Computed values

crystal; space group; case; theory; result; experimental value
SnS (001); P4/nmm, #129; film 5.7 angstroms in thickness; MVS; ionization potential 4.81 eV; SnS (Pnma): ionisation energy 4.71 eV (single crystal, 300 K, XPS)
CaZn11; I41/amd; neutral Zn vacancy (site 3 of 3), 24-atom cell, Ca-rich; PET-MAD-S 1.6 (machine-learned potential); formation energy 0.61 eV; -